Calculations on ordered PbS0.625Se0.125Te0.25 (space group P2/m, No. 10) (under uniaxial strain of +4.5% in the [001] direction, other dimensions fixed) with r²SCAN yield a calculated smallest direct gap of 0.600 eV.
With GLLB-SC, we obtain for AgAuZnSiS4 (space group I-4, No. 82) ((001) plane strained biaxially by +1%) a conduction-band effective mass of 0.20 m_e.